DFT results

1. P on Si's site with added H near the interface of nitrided SiO2 on the polar faces of 4H-SiC, 5.8 Å into the 4H-SiC from interface 1, the Si face, (0001), of 4H-SiC against nitrided SiO2: HISS (remark: one site in one model; shallow levels aren't counted; the passivant doesn't stay bonded at the defect) q(E_F = E_VBM), 4H-SiC 2 e, lowest-formation-energy charge state at the 4H-SiC conduction band minimum 0.00 e
2. C on Si's site near the interface of Al2O3 on 4H-SiC(0001), 0.6 Å into the 4H-SiC from interface 2, the C face, (000-1), of 4H-SiC against Al2O3, at a site bonded to 4 C: HISS (remark: one site in one model; shallow levels aren't counted; includes a wider rearrangement of the stack) q(E_F = E_VBM), 4H-SiC 2 e, lowest-formation-energy charge state at the 4H-SiC conduction band minimum -2 e